Calculated properties

Formula & Space group & Method & Result \\
\hline
NaAlVO4 & Cmc21 & DFT (PBEsol) & net magnetic moment 0.00 μB/atom \\
CeMnAsO & No. 129 & r2SCAN meta-GGA & density 6.40 g/cm³; energy above competing phases -145 meV/atom; cohesive energy 5.37 eV/atom \\